formula & symmetry & system & theory & frequency below which heat is carried (50%) [cm-1] & frequency below which heat is carried (90%) [cm-1] \\
\hline
SrCr4Se8 & R-3m & at 600 K & r²SCAN+rVV10 & 40 & 90 \\